Calculated properties

1. InGaZnO$_{4}$ in the amorphous phase, Zn atom (bonded to 3 O; 3.51 Å from the defect) at an O vacancy (charge 0; the missing O was bonded to 2 In and 1 Zn; nearest metals Zn at 1.7 Å, In at 1.8 Å, In at 2.2 Å, Zn at 2.7 Å and Zn at 3.1 Å): HSE06 on r2SCAN geometries (remark: such values missed their lab check; a learned potential made the glass) ⁶⁷Zn quadrupole coupling C_Q (eQV_zz/h) 52.8 MHz